Simulation summary

Compound, Space group, Case, Method, Remark, Result
MgPb2SnSe4, P2/m, -, PBEsol, -, B_0 56 GPa
InAuZr, "F-43m, cubic", -0.75% biaxial strain in the (111) plane, PBEsol, -, calculated smallest direct gap 0.468 eV
ZnAgAsS₄, "I-4, tetragonal", -, r2SCAN, -, heat of formation -0.4 eV atom⁻¹
CsCl-type iron monosilicide, -, "+2% biaxial strain in the (110) plane, other dimensions held", HSE12s, "doubtful: the average over energy may be far from the value at the Fermi level itself, and can even change the other way", DOS within ~0.2 eV of E_F 0.056 states/eV per atom